KRbNa<sub>2</sub>Se<sub>2</sub> (space group P4mm, tetragonal)
functional: PBEsol
average volume per atom: 29.5 Å³/atom